Calculations on Al8P2As3Sb3 (space group Cm) with r2SCAN meta-GGA yield an a-axis length of 26.91 Å, a b-axis length of 4.109 Å and a c lattice constant of 7.122 Å.
Calculations on orthorhombic ordered Ge<sub>0.5</sub>Si<sub>0.5</sub>O<sub>2</sub> (space group Pmmm, orthorhombic) with HSE06 hybrid DFT yield an a-axis length of 2.764 Å, a b-axis length of 6.072 Å, a c lattice constant of 6.087 Å, a density of 5.356 g/cm3, an average nearest-neighbor distance of 1.808 Å and an average bond length from Si to its 6 closest atoms of 1.810 Å.
With r2SCAN meta-GGA, we obtain for a niobium substitutional on vanadium (site 3 of 3) in trigonal V<sub>3</sub>WAl<sub>2</sub>C<sub>2</sub> (space group P3m1, trigonal) (1 in every 12 substituted) an a-axis length of 2.934 Å, a c lattice constant of 13.27 Å, an average distance from the dopant site to its 3 nearest neighbors of 2.132 Å and a ΔV<sub>atom</sub>/V<sub>atom</sub> of 1.518 %.
Calculations on a germanium substitutional on tin (site 3 of 3) in monoclinic Mg<sub>6</sub>Sn<sub>5</sub>Bi (space group C2/m, monoclinic) (1 in every 10 substituted) with r2SCAN meta-GGA yield an a-axis length of 9.589 Å, a b-axis length of 14.62 Å, a c lattice constant of 4.611 Å, an average distance from the dopant site to its 12 nearest neighbors of 3.185 Å and a ΔV<sub>atom</sub>/V<sub>atom</sub> of -1.532 %.
Calculations on La2Au2Al (space group P4/mbm) with r2SCAN meta-GGA yield an a-axis length of 7.995 Å, a c lattice constant of 4.047 Å, a density of 8.971 g/cm3, an average nearest-neighbor distance of 2.991 Å and a min. internuclear distance of 2.913 Å.
With r2SCAN meta-GGA, we obtain for an aluminum substitutional on germanium in orthorhombic CuIrGeS<sub>4</sub> (space group Imma, orthorhombic) (1 in every 4 substituted) an a-axis length of 6.995 Å, a b-axis length of 7.068 Å, a c lattice constant of 9.839 Å, an average distance from the dopant site to its 6 nearest neighbors of 2.398 Å and a ΔV<sub>atom</sub>/V<sub>atom</sub> of -0.135 %.
Calculations on Nb substituting for W (next to 2 Ge and 8 Si) in WMoGeSi3 (space group P4/mmm) (1 in 8) with r2SCAN meta-GGA yield an a-axis length of 3.237 Å, a c lattice constant of 15.87 Å, an average distance from the dopant site to its 10 nearest neighbors of 2.650 Å and a ΔV<sub>atom</sub>/V<sub>atom</sub> of 0.475 %.
With DFT (PBEsol), we obtain for hexagonal Y<sub>2</sub>RuFe<sub>3</sub> (space group P6<sub>3</sub>/mmc, hexagonal) an a-axis length of 5.034 Å and a c lattice constant of 8.548 Å.
Calculations on a nitrogen substitutional on sulfur in trigonal ZrVS<sub>2</sub>Se<sub>2</sub> (space group P-3m1, trigonal) (1 in every 8 substituted) with r2SCAN+D3(BJ) yield an a-axis length of 3.523 Å, a c lattice constant of 11.60 Å, an average distance from the dopant site to its 3 nearest neighbors of 2.057 Å and a ΔV<sub>atom</sub>/V<sub>atom</sub> of -3.810 %.
With DFT (PBEsol), we obtain for a tungsten substitutional on manganese in hexagonal MnB<sub>2</sub> (space group P6/mmm, hexagonal) (1 in every 8 substituted) (remark: not the ground state) an a-axis length of 2.987 Å, a c lattice constant of 2.933 Å, an average distance from the dopant site to its 12 nearest neighbors of 2.304 Å and a ΔV<sub>atom</sub>/V<sub>atom</sub> of 3.077 %.
Calculations on a lithium substitutional on silver (10-fold site) in monoclinic Ag<sub>3</sub>Te<sub>2</sub> (space group P2, monoclinic) (1 in every 18 substituted) with r2SCAN meta-GGA yield an a-axis length of 4.295 Å, a b-axis length of 6.675 Å, a c lattice constant of 4.361 Å, an average distance from the dopant site to its 10 nearest neighbors of 2.983 Å and a ΔV<sub>atom</sub>/V<sub>atom</sub> of -0.314 %.
With r2SCAN meta-GGA, we obtain for Ge substituting for Sn in AuInSn (space group P42/mmc) (12.5% Ge) an a-axis length of 4.665 Å, a c lattice constant of 6.647 Å, an average distance from the dopant site to its 4 nearest neighbors of 2.818 Å and a ΔV<sub>atom</sub>/V<sub>atom</sub> of -1.206 %.
With r2SCAN meta-GGA, we obtain for Ga3Al3As4Sb2 (space group P3m1) an a-axis length of 4.132 Å and a c lattice constant of 20.26 Å.
With HSE06 hybrid DFT, we obtain for rhombohedral CsNaTlSb (space group R3m, rhombohedral) an a-axis length of 5.221 Å, a c lattice constant of 20.57 Å, a density of 4.946 g/cm3, an average nearest-neighbor distance of 3.327 Å and an average bond length from Sb to its 6 closest atoms of 3.189 Å.
With r2SCAN meta-GGA, we obtain for tetragonal HgS (space group P4<sub>2</sub>/mnm, tetragonal) an a-axis length of 7.200 Å and a c lattice constant of 4.220 Å.
With r2SCAN meta-GGA, we obtain for tetragonal FeNi<sub>4</sub> (space group I4/m, tetragonal) an a-axis length of 5.536 Å, a c lattice constant of 3.518 Å, a density of 8.952 g/cm3, an average nearest-neighbor distance of 2.466 Å and an average bond length from Fe to its 12 closest atoms of 2.481 Å. When Fe0.2Ni0.8 (alloy, fcc, Fm-3m) is measured, the density is 8.65 g/cm³ (298 K).
Calculations on a phosphorus substitutional on sulfur (site 4 of 6) in monoclinic CdS (space group Cm, monoclinic) (1 in every 24 substituted) with r2SCAN meta-GGA yield an a-axis length of 7.187 Å, a b-axis length of 4.150 Å, a c lattice constant of 20.58 Å, an average distance from the dopant site to its 4 nearest neighbors of 2.525 Å and a ΔV<sub>atom</sub>/V<sub>atom</sub> of 0.056 %.
Calculations on hexagonal NiNbP<sub>2</sub> (space group P6<sub>3</sub>/mmc, hexagonal) with r2SCAN meta-GGA yield an a-axis length of 3.376 Å, a c lattice constant of 11.37 Å, a density of 6.319 g/cm3, an average nearest-neighbor distance of 2.358 Å and a min. internuclear distance of 2.298 Å. Experimentally, NiNbP2 (orthorhombic, Pnma) has a density of 6.25 g/cm³ (directly measured density).
Calculations on a tin substitutional on lead in trigonal Pb<sub>2</sub>GeBr<sub>6</sub> (space group P-31m, trigonal) (1 in every 6 substituted) with r2SCAN+rVV10 yield an a-axis length of 7.353 Å, a c lattice constant of 6.370 Å, an average distance from the dopant site to its 6 nearest neighbors of 2.992 Å and a ΔV<sub>atom</sub>/V<sub>atom</sub> of -0.427 %.
Calculations on a scandium substitutional on hafnium in rhombohedral Hf<sub>2</sub>V<sub>3</sub>Fe (space group R-3m, rhombohedral) (1 in every 8 substituted) with r2SCAN meta-GGA yield an a-axis length of 5.180 Å, a c lattice constant of 11.94 Å, an average distance from the dopant site to its 16 nearest neighbors of 3.019 Å and a ΔV<sub>atom</sub>/V<sub>atom</sub> of 0.141 %.
Calculations on rhombohedral Ga<sub>2</sub>B<sub>5</sub>P<sub>6</sub>Sb (space group R3m, rhombohedral) with r2SCAN meta-GGA yield an a-axis length of 3.463 Å and a c lattice constant of 60.25 Å.
Calculations on a beryllium substitutional on cadmium in rhombohedral CdCN<sub>2</sub> (space group R-3m, rhombohedral) (1 in every 13 substituted) with r2SCAN meta-GGA yield an a-axis length of 3.539 Å, a c lattice constant of 14.53 Å, an average distance from the dopant site to its 6 nearest neighbors of 2.144 Å and a ΔV<sub>atom</sub>/V<sub>atom</sub> of -0.309 %.
With r2SCAN meta-GGA, we obtain for a strontium substitutional on lanthanum in cubic La<sub>3</sub>Cu<sub>3</sub>Sb<sub>4</sub> (space group I-43d, cubic) (1 in every 12 substituted) an a-axis length of 9.907 Å, an average distance from the dopant site to its 12 nearest neighbors of 3.318 Å and a ΔV<sub>atom</sub>/V<sub>atom</sub> of 0.562 %.
With r2SCAN meta-GGA, we obtain for rhombohedral Ca<sub>4</sub>In<sub>3</sub> (space group R-3, rhombohedral) an a-axis length of 14.64 Å and a c lattice constant of 6.685 Å.
With r2SCAN meta-GGA, we obtain for Hf substituting for Zr (site 3 of 3) in ZrNbCN (space group P3m1) (1 in 12) an a-axis length of 3.134 Å, a c lattice constant of 16.59 Å, an average distance from the dopant site to its 6 nearest neighbors of 2.286 Å and a ΔV<sub>atom</sub>/V<sub>atom</sub> of -0.166 %.
Calculations on a hafnium substitutional on zirconium in hexagonal ZrAuZn<sub>4</sub> (space group P6/mmm, hexagonal) (1 in every 6 substituted) with r2SCAN meta-GGA yield an a-axis length of 4.296 Å, a c lattice constant of 5.981 Å, an average distance from the dopant site to its 14 nearest neighbors of 2.912 Å and a ΔV<sub>atom</sub>/V<sub>atom</sub> of -0.207 %.
With DFT (PBEsol), we obtain for Ba3Mn2CoO9 (space group R3m) an a-axis length of 5.582 Å and a c lattice constant of 20.62 Å.
With r2SCAN+D3(BJ), we obtain for trigonal Hf<sub>3</sub>SnSSe<sub>7</sub> (space group P3m1, trigonal) an a-axis length of 3.755 Å and a c lattice constant of 24.73 Å.
Calculations on a lithium substitutional on silver (next to 8 Ag, 2 In and 2 Sb) in tetragonal Ag<sub>6</sub>InSb (space group P4/mmm, tetragonal) (1 in every 24 substituted) with r2SCAN meta-GGA yield an a-axis length of 4.175 Å, a c lattice constant of 8.623 Å, an average distance from the dopant site to its 12 nearest neighbors of 2.968 Å and a ΔV<sub>atom</sub>/V<sub>atom</sub> of -0.411 %.
Calculations on tetragonal La<sub>2</sub>ZrRuAs<sub>2</sub>O<sub>2</sub> (space group P-4m2, tetragonal) with r2SCAN meta-GGA yield an a-axis length of 4.064 Å, a c lattice constant of 9.443 Å, a density of 6.942 g/cm3, an average nearest-neighbor distance of 2.510 Å and an average bond length from Zr to its 8 closest atoms of 2.761 Å.
Calculations on a copper substitutional on platinum in tetragonal Co<sub>4</sub>Pt<sub>4</sub>Ni (space group I4/mmm, tetragonal) (1 in every 12 substituted) with DFT (PBEsol) yield an a-axis length of 7.887 Å, a c lattice constant of 3.632 Å, an average distance from the dopant site to its 12 nearest neighbors of 2.612 Å and a ΔV<sub>atom</sub>/V<sub>atom</sub> of -1.061 %.
With r2SCAN meta-GGA, we obtain for a platinum substitutional on palladium in tetragonal SrPdZnGe<sub>2</sub> (space group I-4m2, tetragonal) (1 in every 5 substituted) an a-axis length of 4.315 Å, a c lattice constant of 10.61 Å, an average distance from the dopant site to its 4 nearest neighbors of 2.532 Å and a ΔV<sub>atom</sub>/V<sub>atom</sub> of -0.012 %.